First-principles data

compound & space group & system & theory & result \\
\hline
zeta-Cu$_{10}$Sn$_3$ & P6$_3$/m, no. 176 & copper-site silver (site 2 of 4), on 1 of 20 sublattice sites & r2SCAN meta-GGA & lattice parameter along the a axis 7.327 Å; unit cell dimension c 7.894 Å; doped-site bond distance d$_{avg}$, averaged over the 11 nearest neighbours 2.713 Å; atomic volume change ΔΩ/Ω$_0$ 1.887 % \\
tetragonal MnGaSi & I4/mmm, no. 139 & - & r2SCAN meta-GGA & lattice parameter along the a axis 2.941 Å; unit cell dimension c 18.32 Å \\
cubic BN & F$\bar{4}$3m, no. 216 & boron-site palladium, on 1 of 27 sublattice sites & r2SCAN meta-GGA & lattice parameter along the a axis 3.663 Å; doped-site bond distance d$_{avg}$, averaged over the 4 nearest neighbours 1.899 Å; atomic volume change ΔΩ/Ω$_0$ 4.495 % \\
HfRh2Ag & P4/mmm & - & r2SCAN meta-GGA & lattice parameter along the a axis 4.125 Å; unit cell dimension c 3.705 Å \\
monoclinic Cd$_4$GeSe$_6$ & Cc, no. 9 & cadmium-site lithium (site 2 of 4), on 1 of 16 sublattice sites & r2SCAN meta-GGA & lattice parameter along the a axis 13.01 Å; cell parameter along the b axis 7.416 Å; unit cell dimension c 13.04 Å; doped-site bond distance d$_{avg}$, averaged over the 4 nearest neighbours 2.715 Å; atomic volume change ΔΩ/Ω$_0$ -0.695 % \\
tetragonal ordered In$_{0.5}$Ga$_{0.25}$Al$_{0.25}$Sb & P$\bar{4}$m2, no. 115 & indium-site thallium (site 2 of 3), on 1 of 8 sublattice sites & r2SCAN meta-GGA & lattice parameter along the a axis 4.496 Å; unit cell dimension c 25.48 Å; doped-site bond distance d$_{avg}$, averaged over the 4 nearest neighbours 2.855 Å; atomic volume change ΔΩ/Ω$_0$ 0.353 % \\
Pd5Au2Ag & Pbam & Cd substituting for Ag, 1 in 4 & r2SCAN meta-GGA & lattice parameter along the a axis 5.649 Å; cell parameter along the b axis 11.28 Å; unit cell dimension c 3.980 Å; doped-site bond distance d$_{avg}$, averaged over the 12 nearest neighbours 2.832 Å; atomic volume change ΔΩ/Ω$_0$ 0.313 % \\
trigonal Nb$_4$Al$_2$CN & P$\bar{3}$m1, no. 164 & niobium-site tantalum (next to 3 C), on 1 of 16 sublattice sites & r2SCAN meta-GGA & lattice parameter along the a axis 3.042 Å; unit cell dimension c 14.19 Å; doped-site bond distance d$_{avg}$, averaged over the 3 nearest neighbours 2.154 Å; atomic volume change ΔΩ/Ω$_0$ -0.091 % \\
ScGeSb3Te7 & P3m1 & Bi substituting for Te (site 6 of 7), 1 in 28 & r2SCAN+rVV10 & lattice parameter along the a axis 4.226 Å; unit cell dimension c 24.00 Å; doped-site bond distance d$_{avg}$, averaged over the 6 nearest neighbours 3.135 Å; atomic volume change ΔΩ/Ω$_0$ -0.837 % \\
rhombohedral LaFBrI & R3m, no. 160 & iodine-site sulfur, on 1 of 7 sublattice sites & r2SCAN+D3(BJ) & lattice parameter along the a axis 4.253 Å; unit cell dimension c 22.28 Å; doped-site bond distance d$_{avg}$, averaged over the 6 nearest neighbours 2.981 Å; atomic volume change ΔΩ/Ω$_0$ -0.468 % \\
tetragonal K$_3$NiO$_2$ & P4$_1$2$_1$2, no. 92 & nickel-site silver, on 1 of 4 sublattice sites & HSE06 hybrid DFT & lattice parameter along the a axis 6.096 Å; unit cell dimension c 13.95 Å; doped-site bond distance d$_{avg}$, averaged over the 2 nearest neighbours 1.989 Å; atomic volume change ΔΩ/Ω$_0$ 1.392 % \\
tetragonal Ti$_2$RhPtCu$_2$Al$_2$ & P$\bar{4}$m2, no. 115 & - & r2SCAN meta-GGA & lattice parameter along the a axis 4.294 Å; unit cell dimension c 6.094 Å \\
Ga8P3As4Sb & Pm & - & r2SCAN meta-GGA & lattice parameter along the a axis 6.914 Å; cell parameter along the b axis 3.993 Å; unit cell dimension c 13.23 Å \\
ordered InTe$_{0.25}$Se$_{0.375}$S$_{0.375}$ & - & selenium-site arsenic (site 3 of 3) in a sheet, on 1 of 6 sublattice sites & r2SCAN meta-GGA & lattice parameter along the a axis 4.010 Å; cell parameter along the b axis 14.02 Å; z$_{max}$ − z$_{min}$ of the atomic positions 5.681 Å; doped-site bond distance d$_{avg}$, averaged over the 3 nearest neighbours 2.617 Å; areal strain based on area per atom -1.216 % \\
TlMo2O2Cl7 & P-1 & - & DFT (PBEsol) & lattice parameter along the a axis 6.955 Å; cell parameter along the b axis 9.230 Å; unit cell dimension c 9.958 Å \\
rhombohedral AcZnPO & R$\bar{3}$m, no. 166 & - & DFT (PBEsol) & lattice parameter along the a axis 4.088 Å; unit cell dimension c 32.03 Å \\